crystal  symmetry  method  remark  ΔE_mix vs. P42/mnm SnO2 and P42/mnm SiO2 [meV/atom]
SnSi3O8  Immm  PBE  doubtful: the cell and its end members may not have kept one structure  125.6